When the substitutional Mg-F pair (both on Cu sites) in Cu (copper) (Fm-3m) (108-site supercell, 4.04 Å apart, on lattice sites 3.57 Å apart, sharing no host neighbours) is calculated with PBEsol on rescaled r2SCAN geometries (remark: the same calculation in r2SCAN missed its lab check on indium's pairs in Cu and Ag), the binding energy (positive for attraction) is -0.057 eV.
When V adatom on free-standing graphene with a divacancy having 4 edge C atoms substituted by N is calculated with HSE06+rVV10 on r2SCAN+rVV10 geometries (remark: the same calculation in r2SCAN+rVV10 missed its lab check), the binding energy at the most stable site, relative to the free atom (positive = bound) is 7.71 eV, the E_TS − E_free atom for penetration through the sheet is -7.68 eV, the energy at the most stable site relative to an adatom on the pristine sheet is -6.96 eV and the relative energy of the pass-through transition state (zero: adatom on pristine sheet) is -6.92 eV.